First-principles data

r2SCAN run on intermetallic IrAgIn4 (space group I4/mcm, no. 140) finished: CIELAB lightness L* = 77, CIE a* = 3, yellowness (b*) = 2, colour coordinate C* (CIELAB) = 4
r2SCAN run on terbium nickel germanide (TbNi2Ge2) (space group I4/mmm, no. 139) finished: CIELAB lightness L* = 68, CIE a* = 0.00, yellowness (b*) = -2, colour coordinate C* (CIELAB) = 2
r2SCAN run on zirconium indium sulfide (Zr3InS) (space group C2/m, no. 12) finished: CIELAB lightness L* = 76, CIE a* = 0.00, yellowness (b*) = 5, colour coordinate C* (CIELAB) = 5
r2SCAN run on intermetallic Y2Cu3Zn (space group Cm, no. 8) finished: CIELAB lightness L* = 83, CIE a* = 3, yellowness (b*) = 15, colour coordinate C* (CIELAB) = 16
r2SCAN run on intermetallic Y6MgRh2 (space group Immm, no. 71) finished: CIELAB lightness L* = 80, CIE a* = 0.00, yellowness (b*) = 4, colour coordinate C* (CIELAB) = 5
r2SCAN run on intermetallic CaAgAuGa2 (space group Imm2, no. 44) finished: CIELAB lightness L* = 85, CIE a* = -4, yellowness (b*) = 4, colour coordinate C* (CIELAB) = 6
r2SCAN run on Ti2MoTc3 (space group P4/mmm) finished: CIELAB lightness L* = 81, CIE a* = 4, yellowness (b*) = 1, colour coordinate C* (CIELAB) = 4
r2SCAN run on BaPt4Au8 (space group I4/mmm) finished: CIELAB lightness L* = 76, CIE a* = 1, yellowness (b*) = 4, colour coordinate C* (CIELAB) = 4
r2SCAN run on strontium platinum phosphide (SrPt2P) (space group P6_222, no. 180) finished: CIELAB lightness L* = 75, CIE a* = 2, yellowness (b*) = 5, colour coordinate C* (CIELAB) = 6
r2SCAN run on titanium platinum antimonide (TiPt6Sb) (space group P4/mmm, no. 123) finished: CIELAB lightness L* = 81, CIE a* = 0.00, yellowness (b*) = -2, colour coordinate C* (CIELAB) = 2
r2SCAN run on manganese iron germanide (Mn2Fe3Ge) (space group I4_1/amd, no. 141) finished: CIELAB lightness L* = 82, CIE a* = 0.00, yellowness (b*) = 4, colour coordinate C* (CIELAB) = 4
r²SCAN+rVV10 run on Sr2PtP (space group P21/m) finished: CIELAB lightness L* = 71, CIE a* = -2, yellowness (b*) = 10, colour coordinate C* (CIELAB) = 11
r2SCAN run on intermetallic YZr2Ga2 (space group P4/mbm, no. 127) finished: CIELAB lightness L* = 71, CIE a* = 6, yellowness (b*) = 2, colour coordinate C* (CIELAB) = 6
r2SCAN run on intermetallic NiRhCu2 (space group P4mm, no. 99) finished: CIELAB lightness L* = 87, CIE a* = -1, yellowness (b*) = 5, colour coordinate C* (CIELAB) = 5
r2SCAN run on intermetallic AgZn2Ga (space group R3m, no. 160) finished: CIELAB lightness L* = 91, CIE a* = 0.00, yellowness (b*) = -2, colour coordinate C* (CIELAB) = 2
r2SCAN run on Sr2Ir2GaSn3 (space group Cm) finished: CIELAB lightness L* = 72, CIE a* = 6, yellowness (b*) = 4, colour coordinate C* (CIELAB) = 7
r2SCAN run on scandium rhodium silicide (Sc3RhSi3) (space group C2/m, no. 12) finished: CIELAB lightness L* = 72, CIE a* = 1, yellowness (b*) = -2, colour coordinate C* (CIELAB) = 2
r2SCAN run on intermetallic Mg3Ga2Al2 (space group Immm, no. 71) finished: CIELAB lightness L* = 92, CIE a* = 0.00, yellowness (b*) = 0.00, colour coordinate C* (CIELAB) = 1
r2SCAN run on lanthanum copper gold silicide (La2CuAu3Si4) (space group P-4m2, no. 115) finished: CIELAB lightness L* = 76, CIE a* = -2, yellowness (b*) = -1, colour coordinate C* (CIELAB) = 2
r2SCAN run on intermetallic WRh2Zn (space group P4/mmm, no. 123) finished: CIELAB lightness L* = 80, CIE a* = 4, yellowness (b*) = -2, colour coordinate C* (CIELAB) = 4
r2SCAN run on intermetallic IrCuZnGa (space group F-43m, no. 216) finished: CIELAB lightness L* = 77, CIE a* = 5, yellowness (b*) = 8, colour coordinate C* (CIELAB) = 10
r2SCAN run on intermetallic Y2ZnGa3 (space group Pmm2, no. 25) finished: CIELAB lightness L* = 73, CIE a* = 2, yellowness (b*) = -2, colour coordinate C* (CIELAB) = 3
r2SCAN run on La5RhAu2 (space group Pbam) finished: CIELAB lightness L* = 81, CIE a* = -1, yellowness (b*) = 8, colour coordinate C* (CIELAB) = 8
r2SCAN run on intermetallic Ag2Au4In (space group I4/mmm, no. 139) finished: CIELAB lightness L* = 92, CIE a* = -4, yellowness (b*) = 15, colour coordinate C* (CIELAB) = 15
r2SCAN run on yttrium gallium silicide (Y4Ga2Si5) (space group P2/m, no. 10) finished: CIELAB lightness L* = 79, CIE a* = 0.00, yellowness (b*) = 3, colour coordinate C* (CIELAB) = 3
r2SCAN run on intermetallic MgIrGa3 (space group P2_1/m, no. 11) finished: CIELAB lightness L* = 80, CIE a* = 0.00, yellowness (b*) = 1, colour coordinate C* (CIELAB) = 2
r2SCAN run on intermetallic TaFe4 (space group I4/m, no. 87) finished: CIELAB lightness L* = 78, CIE a* = 0.00, yellowness (b*) = 0.00, colour coordinate C* (CIELAB) = 0.00
r2SCAN run on barium indium silicide (Ba2In7Si) (space group P-4m2, no. 115) finished: CIELAB lightness L* = 81, CIE a* = 1, yellowness (b*) = -3, colour coordinate C* (CIELAB) = 4
r2SCAN run on intermetallic Ac3Al4Sn2 (space group C2/m, no. 12) finished: CIELAB lightness L* = 75, CIE a* = 4, yellowness (b*) = 0.00, colour coordinate C* (CIELAB) = 4
r2SCAN run on yttrium scandium arsenide (YScAs2) (space group P4/mmm, no. 123) finished: CIELAB lightness L* = 69, CIE a* = 1, yellowness (b*) = 1, colour coordinate C* (CIELAB) = 1
r2SCAN run on Y4AuSe2S (space group P2/m) finished: CIELAB lightness L* = 67, CIE a* = 0.00, yellowness (b*) = 7, colour coordinate C* (CIELAB) = 7
r2SCAN run on intermetallic Cu2Au5Zn5 (space group C2/m, no. 12) finished: CIELAB lightness L* = 87, CIE a* = 3, yellowness (b*) = 9, colour coordinate C* (CIELAB) = 10